When the acid dissociation equilibrium [Ru(NH3)(H2O)5]³⁺ ⇌ [Ru(NH3)(OH)(H2O)4]²⁺ + H⁺ in water is calculated with PBE0-D3(BJ)/SMD//B3LYP-D4 with 12 explicit outer waters (remark: the same calculation in ωB97M-V/SMD missed its lab check; the method's mean absolute error on like measurements is 2.2 log units), the ionisation constant pKa at 25 °C is 2.4.